Formula	Space group	Theory	Magnetic moment per atom [μB per atom]
LaNi3In2	P-62m	DFT (PBE)	0.00